Calculated properties

Formula & Symmetry & Case & Theory & ΔE$_f$ [eV] \\
\hline
Hg3ZnSe2Te2 & Pm & neutral Zn vacancy, 32-atom cell, from the pure elements & DFT (LDA) & 1.59 \\